Simulation summary

MnAg₂SiSe₄ [#7] by r²SCAN -> maximum local moment m_max 4.28 μ_B, magnetic polarization J 0.00 T, energetic preference for ferromagnetism over the lowest-lying alternative ordering -7 meV per magnetic atom
Nb2Mn3Al [P63/mmc] by r²SCAN -> maximum local moment m_max 2.83 μ_B, magnetic polarization J 0.00 T, Fermi-level spin polarization magnitude 0.00 %, energetic preference for ferromagnetism over the lowest-lying alternative ordering -185 meV per magnetic atom
Be₂RhMn [#225] by r²SCAN -> maximum local moment m_max 3.31 μ_B, magnetic polarization J 0.92 T, Fermi-level spin polarization magnitude 48 %, energetic preference for ferromagnetism over the lowest-lying alternative ordering 49 meV per magnetic atom
Cu₄YBa₂O₈ (Y124) by r²SCAN -> maximum local moment m_max 0.47 μ_B, magnetic polarization J 0.00 T, Fermi-level spin polarization magnitude 0.00 %
Fe7Ni [Im-3m] by r²SCAN -> maximum local moment m_max 2.88 μ_B, magnetic polarization J 2.46 T, Fermi-level spin polarization magnitude 15 %, energetic preference for ferromagnetism over the lowest-lying alternative ordering 170 meV per magnetic atom
Ir₅Co₃ [#15] by r²SCAN -> maximum local moment m_max 2.07 μ_B, magnetic polarization J 0.83 T, Fermi-level spin polarization magnitude 12 %, energetic preference for ferromagnetism over the lowest-lying alternative ordering 28 meV per magnetic atom
GdTe [Fm-3m] by r²SCAN -> maximum local moment m_max 7.15 μ_B, magnetic polarization J 0.00 T, Fermi-level spin polarization magnitude 0.00 %, energetic preference for ferromagnetism over the lowest-lying alternative ordering -55.1 meV per magnetic atom
VNiO₄ [#15] by HSE06 (remark: the magnetic order is undecided) -> maximum local moment m_max 0.91 μ_B, magnetic polarization J 0.00 T, energetic preference for ferromagnetism over the lowest-lying alternative ordering 0.0 meV per magnetic atom
PdNaF₃ [#62] by HSE06 -> maximum local moment m_max 1.41 μ_B, magnetic polarization J 0.00 T, energetic preference for ferromagnetism over the lowest-lying alternative ordering -109 meV per magnetic atom
VSCl [Pmmn] by r²SCAN (remark: the magnetic order is undecided) -> maximum local moment m_max 1.77 μ_B, magnetic polarization J 0.36 T
Co₃Fe [#221] by r²SCAN -> maximum local moment m_max 2.92 μ_B, magnetic polarization J 2.15 T, Fermi-level spin polarization magnitude 54 %, energetic preference for ferromagnetism over the lowest-lying alternative ordering 191 meV per magnetic atom
double perovskite OsZnBa₂O₆ by r²SCAN -> maximum local moment m_max 0.89 μ_B, magnetic polarization J 0.18 T, Fermi-level spin polarization magnitude 100 %, energetic preference for ferromagnetism over the lowest-lying alternative ordering 23 meV per magnetic atom
Ge₂VO₆ [#136] by r²SCAN+U -> maximum local moment m_max 0.82 μ_B, magnetic polarization J 0.00 T, energetic preference for ferromagnetism over the lowest-lying alternative ordering -8 meV per magnetic atom
Zr3FeCo8 [P-4m2] by r²SCAN -> maximum local moment m_max 3.10 μ_B, magnetic polarization J 0.92 T, Fermi-level spin polarization magnitude 1 %, energetic preference for ferromagnetism over the lowest-lying alternative ordering 39 meV per magnetic atom
Gd₂PbSe₄ [#10] by r²SCAN -> maximum local moment m_max 6.99 μ_B, magnetic polarization J 0.00 T, energetic preference for ferromagnetism over the lowest-lying alternative ordering -2 meV per magnetic atom
Ca2VO3 [P-3m1] by r²SCAN -> maximum local moment m_max 2.15 μ_B, magnetic polarization J 0.00 T, energetic preference for ferromagnetism over the lowest-lying alternative ordering -135 meV per magnetic atom